Within GGA-PBE, a free-standing 2D crystal of Bi3SbS6 (remark: doubtful: it includes the strain energy of another functional's geometry) is found to have a formation energy from the elements of -0.3 eV atom⁻¹.
NiTa2O6 (nickel tantalate) [No. 136] (spins ferromagnetic) was studied in GGA-PBE (remark: doubtful: it includes the strain energy of another functional's geometry), where its formation energy from the elements equals -2.3 eV atom⁻¹.
Within SevenNet-0 (machine-learned potential), PbTi2HfO6 [P4/mmm] is found to have a formation energy from the elements of -2.4 eV atom⁻¹.
Experimentally, SiO2 (low quartz (α-quartz), P3121) has a formation enthalpy of -910.9 kJ/mol, or -3.147 eV/atom (298 K). Within WC, β-quartz silicon dioxide (remark: doubtful: it includes the strain energy of another functional's geometry) is found to have a formation energy from the elements of -2.8 eV atom⁻¹.